| compound | symmetry | functional | electron effective mass mn* (density of states) [m_0] | NC (300 K) [cm^-3] | E(next same-spin CB) − E(lowest CB) [eV] | hole mass [m_0] | hole DOS mass mdh [m_0] | effective valence band density of states (300 K) [cm^-3] |
|---|---|---|---|---|---|---|---|---|
| orthorhombic Tl2MnF5·H2O | Cmcm | r²SCAN+U+rVV10 | 4.7 | 2.6e+20 | 2.01 | 2.9 | 10 | 8.2e+20 |